{"formula": "LaAgAl4Ge2", "sg": "R-3m", "case": "neutral Ge vacancy, 32-atom cell", "xc": "DFT (PBEsol)", "N(E) within ~0.4 eV of EF [states/eV per atom]": 0.297}
{"formula": "NiScMg (10-10) surface", "sg": "P-62m", "case": "6.1 Å thick film", "xc": "DFT (LDA)", "N(E) within ~0.2 eV of EF [states/eV per atom]": 0.918}
{"formula": "MoW2Ta3", "sg": "P2/m", "xc": "hybrid DFT (HSE06)", "remark": "doubtful: it includes the strain energy of another functional's geometry", "E_form [eV/atom]": -0.1}
{"formula": "ordered Sn0.5Ge0.5Te", "sg": "Pmc21", "case": "2D sheet, layer count 1", "xc": "hybrid DFT (HSE06)", "remark": "doubtful", "E_vac − E_CBM [eV]": 3.1}